DFT results

Task: estimate the r2SCAN molecular dynamics result for one impact of a neutral 75 eV Ar atom on initially adsorbate-free p(2×2) asymmetric-dimer Si(100) slab with F added at an areal density of 13.5 nm⁻² (impinging along the normal, 0.1 Å off the middle of the widest gap between top atoms, lateral distances 1.44 Å to F sitting 0.5 Å below the top and 0.89 Å to Si sitting 3.5 Å below the top, 0 K slab, depths referenced to the host's top atom (positive below, negative above)) (remark: one trajectory, not a mean).
Answer: kinetic energy (KE) of the substrate atoms at a simulation time of 21.5 fs 3.98 eV, kinetic energy (KE) of the substrate atoms at a simulation time of 25.1 fs 4.19 eV, kinetic energy (KE) of the substrate atoms at a simulation time of 32 fs 22.58 eV, kinetic energy (KE) of the substrate atoms at a simulation time of 49.4 fs 47.45 eV, kinetic energy (KE) of the substrate atoms at a simulation time of 166.3 fs 9.56 eV and kinetic energy (KE) of the substrate atoms at a simulation time of 343.3 fs 6.85 eV

Task: estimate the HSE06-D3(BJ)//r2SCAN+rVV10 result for the reaction Al(hfac)* + 2 F* → Al vacancy + AlF2(hfac)(g) at a top Al atom (originally bonded to 6 F) on (01-12) surface of α-AlF3 at its hexacoordinate site (1.92 nm² supercell) (remark: not checked against measurements).
Answer: energy required for desorption of the etch product 5.31 eV

Q: What does transition-state theory on r2SCAN+rVV10 give for the reaction W-O + NH3 → W-NH2 + H-O of one molecule with one W-O bond in vitreous WO3 (attack on W bonded to 6 O, cleaving one 1.83 Å bond to O that bridges 2 W at 112°, site chosen for low product energy) (remark: not checked against measurements; a learned potential made the glass; other bonds change too; its cells are open ones, with large voids; the attacked bond doesn't fully break; no tunnelling or back reaction)?
A: The log10 of the pre-exponential factor in s⁻¹ at 25 °C, including the zero-point contribution is 14.8, the log10 of the pre-exponential factor in s⁻¹ at 400 °C, including the zero-point contribution is 13.4 and the log10 of the pre-exponential factor in s⁻¹ at 900 °C, including the zero-point contribution is 13.1.

Task: estimate the ωB97X-D3(BJ) result for the transition state of the gas-phase protolysis MoCp2Cl2 + CH3OH → Mo(CH3O)CpCl2 + CpH (via the spin-triplet route).
Answer: length of the breaking Mo–C bond 2.50 Å, MBO(Mo–C) for the breaking bond 0.85, length of the breaking H–O bond 1.28 Å, MBO(H–O) for the breaking bond 0.34, Mo-O distance (forming bond) 2.03 Å and Mayer bond order of the developing molybdenum–oxygen bond 0.55